{"formula": "Cu", "sg": "Fm-3m", "case": "randomly placed Cl atoms on Cu sites, 2.9 per 100 lattice sites", "xc": "GGA-PBEsol", "typical distance from Cl to the nearest Cl [Å]": 3.50, "typical distance from Cl to the nearest Cu [Å]": 2.39, "typical distance from Cu to the nearest Cu [Å]": 2.49}